{"compound": "wurtzite GaN", "space_group": "P63mc", "system": "Ca substituting for Ga, 1 in 18", "method": "GAM", "net spin magnetic moment per cell [μB]": 0.999, "highest spin moment of any atom [μB]": 0.154}
{"compound": "Mo5Nb2Ta", "space_group": "I4/mmm", "system": "Zr_Nb defect, substitution level 1/8", "method": "DFT-HSE06", "density of states within about 0.4 eV of the Fermi energy [states/eV per atom]": 0.502}
{"compound": "AlB10Ta4", "space_group": "P6/mmm", "system": "Nb_Ta defect (site 1 of 2), 25% Nb doping", "method": "HSEsol+SOC", "density of states within about 0.4 eV of the Fermi energy [states/eV per atom]": 0.211}
{"compound": "Co7Pd", "space_group": "P-6m2", "system": "neutral H interstitial, 24-atom cell, Co-rich", "method": "DFT-PBEsol", "formation enthalpy [eV]": -0.10}